crystal, system, method, "shortest interfacial C-O bond, adsorbate C to substrate O [Å]"
CF2 adsorbed on a bare RuO2(110) slab, "non-dissociative adsorption, θ = 0.85 nm⁻²", vdW-DF2, 1.37